Relaxed structures from a DFT study of the reaction O-H* + Ti(OEt)4 → O-Ti(OEt)3* + EtOH (first ligand exchange) on α-cristobalite SiO2(101) with 4.9 single silanols per nm²

They can include metastable forms, forms that only their symmetry keeps from distorting, and reference structures, such as a clean host or a free molecule. Many lattices were held, and may come from another functional. Learned potentials proposed many of the starting structures, and made any amorphous part.

A slab (8 C, 36 H, 68 O, 32 Si and 1 Ti atoms), relaxed in r2SCAN+rVV10 with the first 40 atoms held:
145
Lattice="12.8567 0 0 -2.0524 12.6918 0 0 0 27.5" pbc="T T F"
H 7.08 2.814 6
H 3.353 5.987 6
H -0.375 9.16 6
H 8.755 12.333 6
H 1.73 0.184 6.474
H 10.859 3.357 6.474
H 7.132 6.53 6.474
H 3.405 9.703 6.474
O 5.86 1.102 7.332
O 2.133 4.275 7.332
O 11.262 7.448 7.332
O 7.535 10.621 7.332
Si 6.589 2.542 7.355
Si 2.862 5.715 7.355
Si -0.866 8.888 7.355
Si 8.264 12.061 7.355
Si 2.254 0.295 7.843
O 9.267 0.518 7.773
Si 11.383 3.467 7.843
O 5.539 3.691 7.773
Si 7.656 6.64 7.843
O 1.812 6.864 7.773
Si 3.929 9.813 7.843
O 10.941 10.037 7.773
O 0 2.816 7.898
O 9.129 5.989 7.898
O 5.402 9.162 7.898
O 1.675 12.335 7.898
Si 5.232 0.017 8.345
O 2.383 1.84 8.29
Si 1.505 3.19 8.345
O 11.512 5.013 8.29
Si 10.634 6.363 8.345
O 7.785 8.186 8.29
Si 6.907 9.536 8.345
O 4.058 11.358 8.29
O 7.806 2.577 8.414
O 4.078 5.75 8.414
O 0.351 8.923 8.414
O 9.481 12.096 8.414
Si 1.645 8.062 8.841
Si 9.109 1.721 8.851
O 10.409 2.678 8.865
Si 5.378 4.896 8.86
O 6.684 5.847 8.863
O 2.95 9.017 8.869
Si 10.782 11.238 8.85
O -0.772 12.194 8.865
O 5.235 0.64 9.831
O 1.548 3.839 9.82
O 10.643 7.009 9.825
O 6.94 10.149 9.839
O 1.388 7.43 10.302
O 10.596 10.66 10.346
O 8.949 1.144 10.354
O 5.192 4.372 10.38
O 0.108 2.166 11.224
Si 4.598 0.447 11.297
Si 0.88 3.589 11.261
O 9.185 5.373 11.266
Si 9.987 6.78 11.278
O 5.458 8.521 11.283
Si 6.287 9.908 11.292
O 1.738 11.738 11.36
O 3.619 1.682 11.622
O -0.16 4.781 11.588
O 8.987 7.997 11.63
O 5.291 11.146 11.614
Si 1.92 7.633 11.809
Si 9.447 1.386 11.879
Si 5.661 4.586 11.92
Si -1.756 10.877 11.87
O 3.386 6.989 11.973
O 2.083 9.206 12.135
O -0.297 10.225 12.096
O 10.916 0.781 12.153
O 9.522 2.953 12.243
O 7.125 3.942 12.151
O -1.607 12.443 12.234
O 5.813 0.466 12.366
Si 12.474 1.129 12.374
O 2.018 3.612 12.408
Si 8.672 4.32 12.392
O 5.782 6.143 12.35
O 11.162 6.775 12.389
Si 4.87 7.482 12.393
O 7.432 9.924 12.435
Si 1.255 10.575 12.375
Si -0.385 5.899 12.74
Si 5.078 12.31 12.709
O 8.406 0.594 12.836
Si 3.356 2.781 12.792
O 0.893 6.894 12.819
Si 8.796 9.114 12.796
O 10.032 10.153 12.837
O 4.612 3.802 12.87
O -0.125 1.797 13.84
O 8.856 4.961 13.875
O 4.951 8.155 13.857
O 1.575 11.02 13.909
H 0.793 1.764 14.155
O 3.035 2.068 14.205
H 9.764 5.082 14.185
O -0.71 5.181 14.164
H 4.248 8.734 14.249
O 4.802 11.591 14.169
H 6.268 2.141 14.271
H -0.366 4.289 14.296
O 8.703 8.451 14.268
H 5.316 10.789 14.341
H 8.197 7.637 14.359
H 2.015 10.26 14.389
H 3.751 1.508 14.618
O 5.11 0.742 15.242
H 1.579 7.658 15.179
C 6.132 1.743 15.285
O 3.297 9.736 15.3
H 7.081 1.283 15.59
H 0.148 12.214 15.637
Ti 3.233 11.661 15.828
H 4.819 3.33 15.932
H 6.977 11.134 15.928
H 6.044 9.611 16.007
C 1.621 8.187 16.134
H 0.844 8.957 16.144
C 5.757 2.859 16.237
H 6.539 3.624 16.232
H 3.765 8.038 16.36
C 2.983 8.81 16.35
C 6.563 10.374 16.597
C 0.413 12.089 16.696
O 1.722 11.557 16.79
H 1.397 7.468 16.928
H 3.046 1.451 17.006
O 4.548 11.67 17.023
H 7.401 9.882 17.097
H -0.275 11.35 17.125
H 5.646 2.477 17.255
H 3.014 9.322 17.321
C 2.362 0.716 17.435
H 1.343 1.107 17.356
C 5.635 11 17.622
H 6.177 11.733 18.233
H 5.24 10.232 18.301
H 2.605 0.586 18.492

A slab (8 C, 36 H, 68 O, 32 Si and 1 Ti atoms), relaxed in r2SCAN+rVV10 with the first 40 atoms held:
145
Lattice="12.8567 0 0 -2.0524 12.6918 0 0 0 27.5" pbc="T T F"
H 7.08 2.814 6
H 3.353 5.987 6
H -0.375 9.16 6
H 8.755 12.333 6
H 1.73 0.184 6.474
H 10.859 3.357 6.474
H 7.132 6.53 6.474
H 3.405 9.703 6.474
O 5.86 1.102 7.332
O 2.133 4.275 7.332
O 11.262 7.448 7.332
O 7.535 10.621 7.332
Si 6.589 2.542 7.355
Si 2.862 5.715 7.355
Si -0.866 8.888 7.355
Si 8.264 12.061 7.355
Si 2.254 0.295 7.843
O 9.267 0.518 7.773
Si 11.383 3.467 7.843
O 5.539 3.691 7.773
Si 7.656 6.64 7.843
O 1.812 6.864 7.773
Si 3.929 9.813 7.843
O 10.941 10.037 7.773
O 0 2.816 7.898
O 9.129 5.989 7.898
O 5.402 9.162 7.898
O 1.675 12.335 7.898
Si 5.232 0.017 8.345
O 2.383 1.84 8.29
Si 1.505 3.19 8.345
O 11.512 5.013 8.29
Si 10.634 6.363 8.345
O 7.785 8.186 8.29
Si 6.907 9.536 8.345
O 4.058 11.358 8.29
O 7.806 2.577 8.414
O 4.078 5.75 8.414
O 0.351 8.923 8.414
O 9.481 12.096 8.414
Si 1.649 8.068 8.842
Si 9.108 1.719 8.855
O 10.407 2.678 8.866
Si 5.377 4.891 8.854
O 6.68 5.847 8.866
O 2.956 9.017 8.87
Si 10.785 11.239 8.854
O -0.773 12.198 8.864
O 5.23 0.676 9.815
O 1.537 3.854 9.809
O 10.632 6.996 9.833
O 6.927 10.145 9.84
O 5.174 4.313 10.349
O 1.411 7.495 10.333
O 8.944 1.136 10.357
O 10.632 10.663 10.356
O 0.089 2.168 11.205
Si 0.861 3.591 11.241
O 1.809 11.66 11.249
Si 4.583 0.42 11.269
O 9.178 5.369 11.295
Si 9.982 6.776 11.292
O 5.479 8.52 11.329
Si 6.288 9.923 11.303
O 3.551 1.606 11.635
O -0.184 4.779 11.565
O 8.992 8.002 11.649
O 5.278 11.15 11.612
Si 9.436 1.366 11.887
Si 5.658 4.504 11.884
Si 1.927 7.653 11.85
Si -1.721 10.892 11.883
O 3.398 7.018 12.023
O 7.125 3.87 12.104
O -0.255 10.277 12.149
O 10.907 0.765 12.159
O 9.529 2.935 12.246
O -1.608 12.463 12.242
O 5.794 0.484 12.341
O 5.792 6.07 12.269
O 2.066 9.198 12.322
Si 12.462 1.141 12.368
O 2.016 3.628 12.365
Si 8.655 4.289 12.39
O 11.164 6.772 12.4
Si 4.923 7.422 12.389
O 7.456 9.96 12.421
Si 1.302 10.648 12.423
Si -0.389 5.881 12.734
Si 5.042 12.311 12.71
O 8.392 0.573 12.848
Si 3.316 2.749 12.772
O 4.611 3.726 12.841
O 0.9 6.863 12.823
Si 8.809 9.141 12.796
O 10.07 10.147 12.841
O -0.135 1.837 13.822
O 1.675 11.266 13.84
O 8.782 4.905 13.888
O 5.101 7.972 13.905
H 0.788 1.816 14.13
O 2.92 2.102 14.194
H -0.404 4.227 14.242
O -0.683 5.148 14.157
H 9.675 5.083 14.212
O 4.663 11.623 14.153
H 4.415 8.547 14.293
O 8.69 8.507 14.282
H 7.991 7.86 14.423
H 2.358 9.091 14.356
H 3.583 1.501 14.647
H 6.177 2.02 14.741
H 5.376 11.261 14.693
O 2.93 9.268 15.124
H 0.949 7.357 15.204
H -0.339 11.767 15.166
O 4.757 0.678 15.367
Ti 2.636 11.518 15.492
C 5.809 1.583 15.681
H 6.018 9.723 15.802
H 6.635 1.026 16.139
C 1.129 7.927 16.119
H 0.464 8.792 16.147
H 4.492 3.225 16.156
H 3.257 7.515 16.176
C 2.567 8.364 16.217
H 6.615 11.361 16.23
C -0.184 11.655 16.248
O 1.159 11.275 16.499
H 2.18 1.062 16.641
C 5.317 2.672 16.612
C 6.217 10.419 16.626
H -0.834 10.838 16.592
O 3.921 11.226 16.745
H 0.493 0.532 16.769
H 6.127 3.375 16.824
C 1.53 0.25 16.975
H 0.885 7.278 16.964
H 2.748 8.934 17.128
H 7.01 9.971 17.23
C 4.973 10.659 17.468
H 4.97 2.241 17.555
H 4.646 9.707 17.911
H 1.653 0.127 18.053
H 5.216 11.33 18.304

A slab (8 C, 36 H, 68 O, 32 Si and 1 Ti atoms), relaxed in r2SCAN+rVV10 with the first 40 atoms held:
145
Lattice="12.8567 0 0 -2.0524 12.6918 0 0 0 27.5" pbc="T T F"
H 7.08 2.814 6
H 3.353 5.987 6
H -0.375 9.16 6
H 8.755 12.333 6
H 1.73 0.184 6.474
H 10.859 3.357 6.474
H 7.132 6.53 6.474
H 3.405 9.703 6.474
O 5.86 1.102 7.332
O 2.133 4.275 7.332
O 11.262 7.448 7.332
O 7.535 10.621 7.332
Si 6.589 2.542 7.355
Si 2.862 5.715 7.355
Si -0.866 8.888 7.355
Si 8.264 12.061 7.355
Si 2.254 0.295 7.843
O 9.267 0.518 7.773
Si 11.383 3.467 7.843
O 5.539 3.691 7.773
Si 7.656 6.64 7.843
O 1.812 6.864 7.773
Si 3.929 9.813 7.843
O 10.941 10.037 7.773
O 0 2.816 7.898
O 9.129 5.989 7.898
O 5.402 9.162 7.898
O 1.675 12.335 7.898
Si 5.232 0.017 8.345
O 2.383 1.84 8.29
Si 1.505 3.19 8.345
O 11.512 5.013 8.29
Si 10.634 6.363 8.345
O 7.785 8.186 8.29
Si 6.907 9.536 8.345
O 4.058 11.358 8.29
O 7.806 2.577 8.414
O 4.078 5.75 8.414
O 0.351 8.923 8.414
O 9.481 12.096 8.414
Si 9.108 1.72 8.85
Si 5.38 4.895 8.849
O 10.408 2.678 8.866
O 6.682 5.85 8.865
Si 1.651 8.066 8.854
O 2.955 9.02 8.866
Si 10.775 11.236 8.851
O -0.775 12.188 8.867
O 5.232 0.639 9.834
O 1.54 3.807 9.838
O 10.663 7.009 9.823
O 6.934 10.182 9.822
O 5.203 4.323 10.348
O 10.523 10.654 10.335
O 8.932 1.144 10.351
O 1.462 7.488 10.352
O 9.221 5.328 11.226
O 5.479 8.516 11.23
Si 4.578 0.402 11.292
O 0.099 2.13 11.259
Si 0.886 3.547 11.288
Si 10.001 6.748 11.264
Si 6.27 9.928 11.263
O 1.725 11.689 11.289
O 3.6 1.637 11.642
O -0.138 4.755 11.619
O 8.97 7.939 11.617
O 5.247 11.13 11.605
Si 9.426 1.357 11.878
Si 5.685 4.548 11.876
Si 1.941 7.697 11.887
Si 11.06 10.822 11.853
O -0.334 10.166 11.976
O 10.886 0.729 12.135
O 7.154 3.924 12.13
O 3.416 7.08 12.121
O 9.54 2.921 12.263
O 5.814 6.114 12.251
O 2.058 9.258 12.278
O -1.651 12.381 12.252
O 5.773 0.413 12.384
Si 12.443 1.074 12.385
O 2.023 3.557 12.439
Si 8.703 4.296 12.369
O 11.163 6.754 12.39
Si 4.956 7.477 12.366
O 7.433 9.945 12.387
Si 1.17 10.613 12.38
Si -0.37 5.893 12.748
Si 5.054 12.273 12.732
O 8.362 0.59 12.827
Si 3.384 2.752 12.804
O 4.632 3.788 12.83
O 0.898 6.893 12.832
Si 8.744 9.072 12.754
O 10.026 10.052 12.839
O 8.924 4.979 13.836
O 5.145 8.166 13.832
O 1.221 11.258 13.849
O -0.189 1.728 13.862
H 6.446 2.354 14.084
H 0.696 1.619 14.236
H 9.835 4.95 14.166
O -0.726 5.192 14.178
H 6.055 8.224 14.157
O 8.381 8.366 14.179
H 4.545 10.655 14.213
O 4.903 11.559 14.199
O 3.151 2.095 14.26
H 8.725 7.477 14.328
H -0.309 4.343 14.366
H 1.879 10.944 14.522
H 3.912 1.639 14.685
H 2.771 7.992 15.077
H 1.143 8.703 15.123
H 7.385 12.559 15.055
C 6.442 2.142 15.159
O 5.524 1.067 15.39
H 7.456 1.82 15.434
H 5.036 3.692 15.677
H 6.737 4.195 15.701
C 1.995 8.393 15.734
O 3.008 10.589 15.681
H 8.667 11.629 15.847
C 6.049 3.377 15.939
H 6.499 10.418 15.986
C 7.738 12.181 16.017
Ti 3.834 12.181 16.282
H 0.571 12.583 16.297
H 1.658 7.593 16.4
C 2.533 9.551 16.545
C 6.703 11.271 16.647
H 10.007 0.337 16.671
O 5.499 11.968 16.911
H 6.094 3.188 17.015
H 3.362 9.218 17.182
H 1.759 9.965 17.203
C 2.515 0.002 17.381
H 1.656 0.653 17.571
H 3.952 1.597 17.581
H 7.069 10.871 17.601
H 0.247 11.712 17.809
O 2.852 12.482 17.762
C 3.767 0.597 17.997
H 3.651 0.7 19.083

A slab (8 C, 36 H, 68 O, 32 Si and 1 Ti atoms), relaxed in r2SCAN+rVV10 with the first 40 atoms held:
145
Lattice="12.8567 0 0 -2.0524 12.6918 0 0 0 27.5" pbc="T T F"
H 7.08 2.814 6
H 3.353 5.987 6
H -0.375 9.16 6
H 8.755 12.333 6
H 1.73 0.184 6.474
H 10.859 3.357 6.474
H 7.132 6.53 6.474
H 3.405 9.703 6.474
O 5.86 1.102 7.332
O 2.133 4.275 7.332
O 11.262 7.448 7.332
O 7.535 10.621 7.332
Si 6.589 2.542 7.355
Si 2.862 5.715 7.355
Si -0.866 8.888 7.355
Si 8.264 12.061 7.355
Si 2.254 0.295 7.843
O 9.267 0.518 7.773
Si 11.383 3.467 7.843
O 5.539 3.691 7.773
Si 7.656 6.64 7.843
O 1.812 6.864 7.773
Si 3.929 9.813 7.843
O 10.941 10.037 7.773
O 0 2.816 7.898
O 9.129 5.989 7.898
O 5.402 9.162 7.898
O 1.675 12.335 7.898
Si 5.232 0.017 8.345
O 2.383 1.84 8.29
Si 1.505 3.19 8.345
O 11.512 5.013 8.29
Si 10.634 6.363 8.345
O 7.785 8.186 8.29
Si 6.907 9.536 8.345
O 4.058 11.358 8.29
O 7.806 2.577 8.414
O 4.078 5.75 8.414
O 0.351 8.923 8.414
O 9.481 12.096 8.414
Si 5.381 4.895 8.849
Si 10.773 11.236 8.849
Si 9.108 1.72 8.852
O 10.408 2.677 8.864
O 6.681 5.851 8.864
Si 1.65 8.066 8.855
O 2.955 9.019 8.866
O -0.775 12.187 8.867
O 5.238 0.64 9.834
O 1.538 3.803 9.841
O 10.662 7.013 9.821
O 6.944 10.182 9.82
O 5.207 4.324 10.348
O 10.504 10.652 10.33
O 8.933 1.149 10.356
O 1.457 7.495 10.356
O 9.219 5.333 11.221
O 5.468 8.531 11.224
Si 4.576 0.397 11.287
O 0.087 2.135 11.264
Si 0.883 3.546 11.291
Si 9.999 6.753 11.261
Si 6.271 9.937 11.257
O 1.72 11.685 11.266
O 3.602 1.636 11.635
O -0.131 4.764 11.62
O 8.966 7.943 11.614
O 5.26 11.153 11.577
Si 11.047 10.821 11.844
Si 9.419 1.367 11.886
Si 5.682 4.558 11.878
Si 1.934 7.706 11.891
O -0.346 10.163 11.943
O 7.152 3.941 12.143
O 3.41 7.092 12.12
O 10.877 0.735 12.151
O 5.806 6.126 12.246
O -1.66 12.38 12.241
O 9.535 2.931 12.267
O 2.046 9.266 12.289
O 5.76 0.398 12.393
Si 12.437 1.074 12.389
O 2.021 3.548 12.443
Si 8.703 4.309 12.371
O 11.162 6.76 12.385
Si 4.95 7.49 12.361
O 7.426 9.945 12.388
Si 1.15 10.62 12.362
Si -0.373 5.9 12.749
Si 5.054 12.274 12.724
O 8.347 0.609 12.835
Si 3.387 2.748 12.799
O 4.624 3.796 12.825
O 0.895 6.901 12.841
Si 8.738 9.072 12.754
O 10.02 10.053 12.838
O 8.937 5.003 13.832
O 5.144 8.186 13.825
O 1.17 11.281 13.822
O -0.18 1.718 13.867
H 6.058 8.237 14.143
H 0.708 1.602 14.235
H 6.509 2.398 14.18
H 9.852 4.975 14.153
O -0.741 5.197 14.175
O 8.374 8.359 14.175
H 4.591 10.602 14.152
O 4.928 11.514 14.169
O 3.163 2.081 14.254
H 8.709 7.465 14.316
H -0.316 4.356 14.375
H 1.866 11.006 14.479
H 3.906 1.576 14.645
H 7.428 12.078 15.011
C 6.292 2.242 15.244
O 5.586 1.01 15.375
H 5.62 3.051 15.56
H 1.862 8.862 15.586
O 2.968 10.58 15.576
H 8.27 1.506 15.7
H 8.594 11.018 15.821
H 8.052 3.249 15.933
C 7.573 2.273 16.048
H 6.304 10.068 15.984
C 7.736 11.679 15.98
H 0.69 12.603 16.102
Ti 3.865 12.101 16.238
C 2.383 9.504 16.31
H 4.18 8.321 16.357
C 6.609 10.903 16.63
H 8.053 12.509 16.617
O 5.489 11.727 16.9
H 1.636 9.908 17.005
H 7.378 2.103 17.111
C 3.438 8.716 17.055
C 2.57 0.031 17.175
H 1.732 0.722 17.308
H 4.055 1.563 17.48
H 2.979 7.876 17.583
H 6.938 10.473 17.585
H 0.228 11.753 17.587
O 2.871 12.41 17.714
H 3.943 9.348 17.792
C 3.803 0.569 17.876
H 3.618 0.673 18.952

A slab (8 C, 36 H, 68 O, 32 Si and 1 Ti atoms), relaxed in r2SCAN+rVV10 with the first 40 atoms held:
145
Lattice="12.8567 0 0 -2.0524 12.6918 0 0 0 27.5" pbc="T T F"
H 7.08 2.814 6
H 3.353 5.987 6
H -0.375 9.16 6
H 8.755 12.333 6
H 1.73 0.184 6.474
H 10.859 3.357 6.474
H 7.132 6.53 6.474
H 3.405 9.703 6.474
O 5.86 1.102 7.332
O 2.133 4.275 7.332
O 11.262 7.448 7.332
O 7.535 10.621 7.332
Si 6.589 2.542 7.355
Si 2.862 5.715 7.355
Si -0.866 8.888 7.355
Si 8.264 12.061 7.355
Si 2.254 0.295 7.843
O 9.267 0.518 7.773
Si 11.383 3.467 7.843
O 5.539 3.691 7.773
Si 7.656 6.64 7.843
O 1.812 6.864 7.773
Si 3.929 9.813 7.843
O 10.941 10.037 7.773
O 0 2.816 7.898
O 9.129 5.989 7.898
O 5.402 9.162 7.898
O 1.675 12.335 7.898
Si 5.232 0.017 8.345
O 2.383 1.84 8.29
Si 1.505 3.19 8.345
O 11.512 5.013 8.29
Si 10.634 6.363 8.345
O 7.785 8.186 8.29
Si 6.907 9.536 8.345
O 4.058 11.358 8.29
O 7.806 2.577 8.414
O 4.078 5.75 8.414
O 0.351 8.923 8.414
O 9.481 12.096 8.414
Si 5.381 4.895 8.849
Si 9.107 1.72 8.853
O 10.408 2.677 8.865
O 6.682 5.851 8.864
Si 1.65 8.066 8.853
O 2.955 9.019 8.866
Si 10.775 11.236 8.851
O -0.775 12.189 8.867
O 5.236 0.642 9.832
O 1.538 3.806 9.839
O 10.664 7.01 9.821
O 6.936 10.181 9.822
O 1.454 7.488 10.349
O 10.525 10.653 10.335
O 8.929 1.15 10.357
O 5.206 4.329 10.351
O 9.214 5.329 11.218
O 5.468 8.526 11.232
Si 4.577 0.403 11.288
O 0.089 2.131 11.255
Si 0.879 3.547 11.286
Si 9.996 6.749 11.259
Si 6.27 9.932 11.263
O 1.722 11.691 11.275
O 3.601 1.64 11.636
O -0.143 4.758 11.613
O 8.966 7.941 11.607
O 5.255 11.143 11.599
Si 9.416 1.363 11.889
Si 5.677 4.56 11.882
Si 1.932 7.699 11.882
Si 11.056 10.824 11.855
O -0.336 10.175 11.986
O 10.877 0.738 12.148
O 7.146 3.94 12.148
O 3.406 7.081 12.113
O 9.527 2.928 12.273
O 5.804 6.126 12.259
O 2.052 9.259 12.275
O -1.662 12.384 12.253
O 5.769 0.414 12.385
Si 12.436 1.079 12.386
O 2.014 3.553 12.44
Si 8.697 4.308 12.371
O 11.156 6.754 12.388
Si 4.942 7.488 12.368
O 7.43 9.941 12.39
Si 1.173 10.62 12.376
Si -0.377 5.894 12.744
Si 5.049 12.275 12.734
O 8.353 0.597 12.843
Si 3.378 2.753 12.799
O 4.616 3.8 12.827
O 0.89 6.894 12.829
Si 8.742 9.067 12.752
O 10.022 10.05 12.838
O 8.935 5.008 13.829
O 5.116 8.186 13.833
O 1.252 11.285 13.833
O -0.184 1.736 13.86
H 6.443 2.373 14.127
H 9.851 4.981 14.147
H 0.707 1.634 14.224
O -0.735 5.189 14.172
H 6.023 8.237 14.168
O 8.387 8.349 14.173
H 4.587 10.615 14.187
O 4.89 11.538 14.189
O 3.141 2.084 14.251
H 8.708 7.448 14.3
H -0.326 4.335 14.354
H 1.873 10.932 14.524
H 3.879 1.575 14.65
H 1.857 8.223 14.958
C 6.261 2.243 15.2
O 5.54 1.026 15.383
H 5.613 3.07 15.521
H 8.251 1.498 15.594
H 7.03 11.785 15.557
H 0.614 9.245 15.705
O 2.983 10.557 15.676
H 8.053 3.246 15.803
C 1.509 8.649 15.901
C 7.572 2.276 15.956
H 0.637 12.509 16.187
Ti 3.846 12.135 16.265
C 2.594 9.487 16.542
H 6.826 10.325 16.534
H 1.233 7.823 16.563
C 6.793 11.422 16.566
H 3.478 8.869 16.744
O 5.484 11.826 16.916
H 7.416 2.128 17.029
H 8.803 11.633 17.295
C 0.492 12.566 17.27
H 1.651 0.477 17.461
H 2.252 9.907 17.497
H 9.824 0.355 17.591
H 3.911 1.516 17.572
H 0.311 11.556 17.646
C 7.794 11.954 17.569
O 2.872 12.433 17.755
C 3.747 0.498 17.954
H 7.569 11.585 18.572
H 3.578 0.569 19.036

A slab (8 C, 36 H, 68 O, 32 Si and 1 Ti atoms), relaxed in r2SCAN+rVV10 with the first 40 atoms held:
145
Lattice="12.8567 0 0 -2.0524 12.6918 0 0 0 27.5" pbc="T T F"
H 7.08 2.814 6
H 3.353 5.987 6
H -0.375 9.16 6
H 8.755 12.333 6
H 1.73 0.184 6.474
H 10.859 3.357 6.474
H 7.132 6.53 6.474
H 3.405 9.703 6.474
O 5.86 1.102 7.332
O 2.133 4.275 7.332
O 11.262 7.448 7.332
O 7.535 10.621 7.332
Si 6.589 2.542 7.355
Si 2.862 5.715 7.355
Si -0.866 8.888 7.355
Si 8.264 12.061 7.355
Si 2.254 0.294 7.843
O 9.266 0.518 7.774
Si 11.383 3.467 7.843
O 5.539 3.691 7.774
Si 7.656 6.64 7.843
O 1.812 6.864 7.774
Si 3.929 9.813 7.843
O 10.942 10.037 7.774
O 0 2.816 7.898
O 9.129 5.989 7.898
O 5.402 9.162 7.898
O 1.675 12.335 7.898
Si 5.232 0.017 8.345
O 2.383 1.84 8.29
Si 1.505 3.19 8.345
O 11.512 5.013 8.29
Si 10.634 6.363 8.345
O 7.785 8.186 8.29
Si 6.907 9.536 8.345
O 4.058 11.358 8.29
O 7.806 2.577 8.414
O 4.078 5.75 8.414
O 0.351 8.923 8.414
O 9.48 12.096 8.414
Si 9.104 1.721 8.847
O 10.41 2.672 8.867
Si 5.379 4.892 8.852
O 6.681 5.849 8.865
Si 1.649 8.065 8.857
O 2.955 9.017 8.868
Si 10.776 11.241 8.852
O -0.77 12.187 8.869
O 5.274 0.642 9.83
O 1.555 3.799 9.838
O 10.681 7.004 9.824
O 6.919 10.158 9.837
O 8.885 1.155 10.342
O 5.198 4.308 10.346
O 1.435 7.503 10.359
O 10.53 10.701 10.355
O 0.144 2.084 11.249
O 9.254 5.276 11.187
Si 4.634 0.365 11.281
Si 0.922 3.506 11.29
Si 10.02 6.702 11.257
O 5.481 8.492 11.274
Si 6.277 9.902 11.294
O 1.83 11.62 11.25
O 3.593 1.552 11.619
O -0.123 4.696 11.622
O 8.976 7.877 11.619
O 5.278 11.113 11.666
Si 9.423 1.338 11.855
Si 5.689 4.51 11.877
Si 1.923 7.668 11.896
Si 11.054 10.834 11.879
O 10.887 0.683 12.008
O -0.324 10.199 11.977
O 7.17 3.903 12.102
O 3.397 7.044 12.084
O 9.561 2.894 12.275
Si 8.716 4.268 12.345
O 5.793 6.073 12.265
O 2.016 9.218 12.347
O 5.794 0.393 12.404
Si 12.41 1.079 12.38
O 2.076 3.525 12.421
O 11.176 6.695 12.391
Si 4.931 7.436 12.382
O 7.458 9.88 12.404
Si 1.196 10.615 12.351
O -1.684 12.369 12.385
O 8.4 0.569 12.837
Si 3.416 2.677 12.778
O 4.657 3.713 12.826
Si -0.361 5.826 12.752
O 0.893 6.844 12.842
Si 8.771 9.006 12.762
O 10.045 9.999 12.83
Si 5.079 12.263 12.795
O 12.529 1.84 13.807
O 8.93 4.998 13.794
O 1.309 11.371 13.784
O 5.043 8.076 13.87
H 9.836 4.961 14.137
H -0.771 8.74 14.123
H 3.208 0.996 14.214
O 3.268 1.961 14.223
H -0.425 4.167 14.236
O -0.692 5.097 14.175
H 8.631 7.327 14.219
H 5.926 8.287 14.196
O 8.496 8.285 14.197
H 8.012 11.757 14.199
O 4.963 11.643 14.288
H 0.635 11.053 14.443
H 4.177 11.12 14.476
H 0.111 1.361 14.552
C -0.765 9.016 15.183
O -0.668 10.443 15.264
C 8.084 11.763 15.292
H 10.415 1.206 15.417
H 1.343 8.663 15.462
H 8.736 0.663 15.607
H 11.127 8.696 15.601
O 9.408 11.404 15.645
H 7.412 10.985 15.673
C 9.775 0.431 15.849
H 0.312 7.276 15.833
O 0.859 0.613 15.884
C 0.39 8.364 15.907
H 1.522 2.536 16.058
Ti -1.782 11.592 16.183
C 1.307 1.689 16.718
H 3.358 1.05 16.811
H 9.892 0.442 16.937
H 0.395 8.647 16.963
H 0.488 1.97 17.393
C 2.544 1.301 17.494
H 9.294 9.229 17.626
O -1.732 11.189 17.928
H 2.341 0.445 18.145
H 2.87 2.138 18.118
H 10.751 8.573 18.403
C 9.878 9.214 18.551
C 10.306 10.617 18.93
H 9.428 11.259 19.085
H 9.26 8.777 19.34
H 10.882 10.609 19.864
